Computed values

Calculations on holes in galena (PbS) with r2SCAN + SOC (remark: The undoped crystal's own electrons and holes change the coefficient by 10 μV/K or more up to 10¹⁸ per cm³ at 300 K, up to 10¹⁹ at 600 K and up to 10¹⁹ at 900 K, and the second set's often at heavier doping and lower temperature too. Those values hang on the gap, and on giving electrons and holes the same relaxation time. r2SCAN usually makes a gap too narrow. HSE06 gives these bands a gap of 0.29 eV) yield a highest power factor over relaxation time (with a coefficient of at least 100 microvolt per K, 300 K) of 4.2 ×10¹⁰ W/(m K² s) and a highest power factor over relaxation time (with a coefficient of at least 100 microvolt per K, 600 K) of 20 ×10¹⁰ W/(m K² s).
Calculations on calcium zinc oxide (Ca5ZnO6) (space group C2/m) with r2SCAN yield an electronic permittivity of 3.74, an ionic permittivity of 41.2, a refractive index of 1.93, a birefringence of 0.003, a reflectance below the gap of 0.101 and an electronic polarisability of 17.9 Å³ per formula unit.
With r2SCAN+rVV10, we obtain for C6H4HgN4S2 (space group C2/c) a mean on site force constant (Hg) of 82 N/m, a mean on site force constant (C) of 792 N/m, a mean on site force constant (N) of 602 N/m, a mean on site force constant (H) of 230 N/m and a mean on site force constant (S) of 222 N/m.
Calculations on Ca2BeSi2O7 (space group P-421m) with r2SCAN yield a percent change of axes for 1 percent of volume (a) of 0.31 and a percent change of axes for 1 percent of volume (c) of 0.38.
With r2SCAN+rVV10, we obtain for Cs2KBP2 (space group C2/m) a mean phonon frequency (Cs) of 51 cm-1, a mean phonon frequency (K) of 113 cm-1, a mean phonon frequency (B) of 554 cm-1 and a mean phonon frequency (P) of 212 cm-1.
With HSE06, we obtain for electrons in rubidium terbium sulfide (RbTbS2) (space group R-3m) a Seebeck coefficient at 300 K (doping 1e+18 per cm³) of -527 μV/K, a Seebeck coefficient at 300 K (doping 1e+19 per cm³) of -331 μV/K, a Seebeck coefficient at 300 K (doping 1e+20 per cm³) of -149 μV/K and a Seebeck coefficient at 300 K (doping 1e+21 per cm³) of -40 μV/K.
Calculations on Y2FeC4 (space group Ibam) with r2SCAN yield a mean phonon frequency (Y) of 168 cm-1, a mean phonon frequency (Fe) of 281 cm-1 and a mean phonon frequency (C) of 608 cm-1.
Calculations on PdSeS (space group P212121) with r2SCAN+rVV10 and r2SCAN yield a largest longitudinal e of 0.01 C/m², a largest longitudinal d of 0.4 pC/N, a largest shear d of 1.0 pC/N, a size of hydrostatic d of 0.0 pC/N, a largest longitudinal g of 3.1 mV m/N and a largest thickness coupling k2 of 0.0 %.
Calculations on copper beryllium tin telluride (Cu2BeSnTe4) (space group I-4) with r2SCAN yield a rms displacement along one axis (Be, 0 K) of 7.2 pm, a rms displacement along one axis (Be, 300 K) of 11.4 pm, a rms displacement along one axis (Cu, 0 K) of 5.2 pm, a rms displacement along one axis (Cu, 300 K) of 12.4 pm, a rms displacement along one axis (Sn, 0 K) of 3.9 pm and a rms displacement along one axis (Sn, 300 K) of 10.0 pm.
Calculations on copper magnesium aluminum oxide (CuMg14AlO16) (space group P4/mmm) (at a temperature of 300 K) with r2SCAN yield a median free path (heat carriers) of 87 nm, a median speed (heat carriers) of 5.2 km/s and a median lifetime (heat carriers) of 22 ps.
With r2SCAN+U, we obtain for ordered spinel LiFe5O8 (at a temperature of 300 K) a cubic forces at classical thermal displacements percent of harmonic of 17, a four phonon percent of heat carrying phonons scattering of 3 and a tunnelling percent of conductivity of 5.
With HSE06 + SOC, we obtain for holes in beryllium cadmium tin arsenide (BeCdSn2As4) (space group I-42m) a Seebeck coefficient at 900 K (doping 1e+18 per cm³) of 26 μV/K, a Seebeck coefficient at 900 K (doping 1e+19 per cm³) of 413 μV/K, a Seebeck coefficient at 900 K (doping 1e+20 per cm³) of 251 μV/K and a Seebeck coefficient at 900 K (doping 1e+21 per cm³) of 106 μV/K.
Calculations on SrAg2GeS4 (space group I222) with r2SCAN + SOC (remark: The undoped crystal's own electrons and holes change the coefficient by 10 μV/K or more up to 10¹⁸ per cm³ at 900 K, and the second set's often at heavier doping and lower temperature too. Those values hang on the gap, and on giving electrons and holes the same relaxation time. r2SCAN usually makes a gap too narrow. HSE06 gives these bands a gap of 1.41 eV) yield a undoped conductivity over relaxation time (600 K) of 0.00076 ×10¹⁸ per Ω m s and a undoped conductivity over relaxation time (900 K) of 0.022 ×10¹⁸ per Ω m s.
With r2SCAN, we obtain for DyMgIn (space group P-62m) a resistivity at 300 K (a) of 58 μΩ cm and a resistivity at 300 K (c) of 21 μΩ cm.
With r2SCAN, we obtain for indium telluride (In2Te3) (space group I41md) a refractive indices for light polarised (across c) of 2.603 and a refractive indices for light polarised (along c) of 2.493.
Calculations on BaHf(BO3)2 (space group R-3c) with r2SCAN yield a vibrational free energy (50 K) of 92 meV/atom, a vibrational free energy (100 K) of 90 meV/atom, a vibrational free energy (200 K) of 80 meV/atom, a vibrational free energy (298 K) of 63 meV/atom, a vibrational free energy (600 K) of -20 meV/atom and a vibrational free energy (1000 K) of -180 meV/atom.